{"formula": "breaking of the Si-N bond by F⁻(aq) in silicon nitride modeled as the cluster SiF3-NH2", "case": "microsolvated by 3 extra waters, 1 mol/L etchant, associative route", "xc": "r²SCAN-D4/SMD//B3LYP-D4", "remark": "this method missed its lab check; the change with temperature is unreliable; ωB97M-V's Si-N barriers are far below those from measured etch rates", "base-10 logarithm of the per-bond Eyring rate in s⁻¹ at 80 °C and an etchant concentration of 1 mol L⁻¹": 7.1}
{"formula": "the aqueous cleavage of the Hf-N bond of Hf(OH)3-NH2 (a cluster model of the oxidised surface of a nitride of Hf) by HF", "case": "3 further explicit waters, etchant at 1 mol/L, a path on which the metal first binds the new group", "xc": "LC-ωPBE-D3(BJ)/SMD//B3LYP-D4", "remark": "this method missed its lab check; the change with temperature is unreliable; the metal has fewer neighbors than in many solids, so may react far more easily than its film; the metal may hold too few waters; ωB97M-V's barriers on metals are below measured ones", "base-10 logarithm of the per-bond Eyring rate in s⁻¹ at 80 °C and an etchant concentration of 1 mol L⁻¹": 4.2}
{"formula": "GeH(OH)2-GeH3 germanium cluster model with its Ge-Ge bond oxidized by H2O2 and HF in aqueous solution", "case": "3 additional explicit water molecules, 1 M preassociated etchant, stepwise oxidation", "xc": "PBE0-D3(BJ)/SMD//B3LYP-D4", "remark": "this method missed its lab check; the change with temperature is unreliable; ωB97M-V's barriers for Ge and SiGe are far above those from measured etch rates", "log10(k_Eyring/s⁻¹) per bond at 80 °C with 1 mol/L pre-associated etchant": -4.8}
{"formula": "aqueous silicon–hydrogen bond oxidation in the SiH2(GeH3)–H cluster model of SiGe with ClO⁻ as the oxidizing agent", "case": "3 extra explicit H2O, [etchant] = 1 M, multistep oxidation pathway", "xc": "LC-ωPBE-D3(BJ)/SMD//B3LYP-D4", "remark": "this method missed its lab check; the change with temperature is unreliable; only the oxidant's O transfer was searched, and its Cl transfer may be much faster", "base-10 logarithm of the per-bond Eyring rate in s⁻¹ at 80 °C and an etchant concentration of 1 mol L⁻¹": -6.1}
{"formula": "NH3-assisted oxidation by H2O2 in water of the Ge-Si bond in a Ge(SiH3)2(OH)-SiH3 cluster representing SiGe", "case": "3 additional explicit water molecules, 1 M preassociated etchant, stepwise oxidation", "xc": "PBE0-D3(BJ)/SMD//B3LYP-D4", "remark": "this method missed its lab check; the change with temperature is unreliable; ωB97M-V's barriers for Ge and SiGe are far above those from measured etch rates", "log10(k_Eyring/s⁻¹) per bond at 80 °C with 1 mol/L pre-associated etchant": 3.8}
{"formula": "water attack on cluster-modeled InP (In(OH)2(H2O)-PH2) with In-P bond rupture in aqueous solution", "case": "hydrolysis pathway, in pure water, 6 extra water molecules treated explicitly", "xc": "r²SCAN-D4/SMD//B3LYP-D4", "remark": "this method missed its lab check; the change with temperature is unreliable; the metal has fewer neighbors than in many solids, so may react far more easily than its film; the metal may hold too few waters; ωB97M-V's barriers on metals are below measured ones", "log10 of the per-bond transition state theory rate in s⁻¹ at 80 °C in pure H2O": 0.5, "log10 of the per-bond transition state theory rate in s⁻¹ at 160 °C in pure H2O": 2.9}
{"formula": "aqueous cleavage of the Si-Ge bond of SiH2-Ge on an edge of a ten-atom cage cut from silicon and capped with H, as on a (100) face, with Si elsewhere (a cluster model of SiGe) by F⁻", "case": "microsolvated by 3 extra waters, 1 mol/L etchant, associative route", "xc": "PBE0-D3(BJ)/SMD//B3LYP-D4", "remark": "this method missed its lab check; the change with temperature is unreliable; ωB97M-V's barriers for Ge and SiGe are far above those from measured etch rates", "base-10 logarithm of the per-bond Eyring rate in s⁻¹ at 80 °C and an etchant concentration of 1 mol L⁻¹": -2.7}
{"formula": "water attack on cluster-modeled AlAs (Al(OH)2(H2O)-AsH2) with Al-As bond rupture in aqueous solution", "case": "hydrolysis pathway, in pure water, 3 extra water molecules treated explicitly", "xc": "LC-ωPBE-D3(BJ)/SMD//B3LYP-D4", "remark": "this method missed its lab check; the change with temperature is unreliable; the metal has fewer neighbors than in many solids, so may react far more easily than its film; the metal may hold too few waters; ωB97M-V's barriers on metals are below measured ones", "log10 of the per-bond transition state theory rate in s⁻¹ at 80 °C in pure H2O": 6.1, "log10 of the per-bond transition state theory rate in s⁻¹ at 160 °C in pure H2O": 6.3}
{"formula": "Si(OH)3-PH2 + H2O, Si-P bond cleavage in aqueous solution (cluster model of phosphorus-doped silicon)", "case": "microsolvated by 3 additional waters, in pure water, associative channel", "xc": "LC-ωPBE-D3(BJ)/SMD//B3LYP-D4", "remark": "this method missed its lab check; the change with temperature is unreliable", "log10 of the per-bond transition state theory rate in s⁻¹ at 80 °C in pure H2O": -2.8, "log10 of the per-bond transition state theory rate in s⁻¹ at 160 °C in pure H2O": -1.7}
{"formula": "the aqueous cleavage of the Hf-O bond of Hf(OH)3-OHf(OH)3 (a cluster model of HfO2) by H2PO4⁻", "case": "3 further explicit waters, etchant at 1 mol/L, a path on which the metal first binds the new group", "xc": "ωB97M-V/C-PCM//B3LYP-D4", "remark": "this method missed its lab check; the change with temperature is unreliable; the metal has fewer neighbors than in many solids, so may react far more easily than its film; the metal may hold too few waters; ωB97M-V's barriers on metals are below measured ones; forms with a further bridge, which can be much lower, were left out", "base-10 logarithm of the per-bond Eyring rate in s⁻¹ at 80 °C and an etchant concentration of 1 mol L⁻¹": 4.2, "base-10 logarithm of the per-bond Eyring rate in s⁻¹ at 160 °C and an etchant concentration of 1 mol L⁻¹": 6.0}
{"formula": "aqueous cleavage of the Si-O bond of Si(CH2OH)(OH)2-OSiH3 (a cluster model of a low-k film or a silane's monolayer) by water", "case": "microsolvated by 3 additional waters, in pure water, associative channel", "xc": "ωB97M-V/C-PCM//B3LYP-D4", "remark": "this method missed its lab check; the change with temperature is unreliable", "log10 of the per-bond transition state theory rate in s⁻¹ at 80 °C in pure H2O": -1.5, "log10 of the per-bond transition state theory rate in s⁻¹ at 160 °C in pure H2O": -0.8}
{"formula": "the aqueous cleavage of the Si-O bond of Si(OH)3-OC(O)CH3 (a cluster model of deposited SiO2) by acid hydrolysis with H3O⁺", "case": "3 further explicit waters, etchant at 1 mol/L, associative path", "xc": "ωB97M-V/C-PCM//B3LYP-D4", "remark": "this method missed its lab check; the change with temperature is unreliable; probably too high, as the hydronium must stay beside the bond", "base-10 logarithm of the per-bond Eyring rate in s⁻¹ at 80 °C and an etchant concentration of 1 mol L⁻¹": 1.7, "base-10 logarithm of the per-bond Eyring rate in s⁻¹ at 160 °C and an etchant concentration of 1 mol L⁻¹": 1.7}
{"formula": "cleavage of the SiF2-Si backbond by NH2O⁻ in water on an edge of the H-capped Si10 cage model of Si(100)", "case": "microsolvated by 3 extra waters, 1 mol/L etchant, associative route", "xc": "PBE0-D3(BJ)/SMD//B3LYP-D4", "remark": "this method missed its lab check; the change with temperature is unreliable", "base-10 logarithm of the per-bond Eyring rate in s⁻¹ at 80 °C and an etchant concentration of 1 mol L⁻¹": 6.2}
{"formula": "aqueous-phase Si-H bond rupture in the silicon model Si(SiH3)2F-H by H3O⁺-driven acid hydrolysis", "case": "microsolvated by 3 extra waters, 1 mol/L etchant, associative route", "xc": "ωB97M-V/C-PCM//B3LYP-D4", "remark": "this method missed its lab check; the change with temperature is unreliable; probably too high, as the hydronium must stay beside the bond", "base-10 logarithm of the per-bond Eyring rate in s⁻¹ at 80 °C and an etchant concentration of 1 mol L⁻¹": -6.0, "base-10 logarithm of the per-bond Eyring rate in s⁻¹ at 160 °C and an etchant concentration of 1 mol L⁻¹": -4.2}
{"formula": "aqueous WO2(OH)-OWO2OH + H2PO4⁻ reaction (W–O cleavage, WO3 cluster model)", "case": "3 additional explicit H₂O, etchant at 1 mol L⁻¹, path starting with binding of the new group at the metal center", "xc": "ωB97M-V/C-PCM//B3LYP-D4", "remark": "this method missed its lab check; the change with temperature is unreliable; the metal has fewer neighbors than in many solids, so may react far more easily than its film; the metal may hold too few waters; ωB97M-V's barriers on metals are below measured ones; forms with a further bridge, which can be much lower, were left out", "base-10 logarithm of the per-bond Eyring rate in s⁻¹ at 80 °C and an etchant concentration of 1 mol L⁻¹": 8.2, "base-10 logarithm of the per-bond Eyring rate in s⁻¹ at 160 °C and an etchant concentration of 1 mol L⁻¹": 9.2}
{"formula": "aqueous oxidation of the Si-B bond of SiH2(OH)-BH3⁻ (a cluster model of boron-doped silicon) by H2O2 with HF", "case": "1 mol dm⁻³ preassociated etchant, 3 further water molecules treated explicitly, oxidation in one elementary step", "xc": "DLPNO-CCSD(T)/CBS//B3LYP-D4 plus ωB97M-V/SMD solvation", "remark": "this method missed its lab check; the change with temperature is unreliable; another of the molecules may react from a side branch more easily; B3LYP-D4 and ωB97M-V disagree, so the saddle may be misplaced", "log10(k_Eyring/s⁻¹) per bond at 80 °C with 1 mol/L pre-associated etchant": -4.9}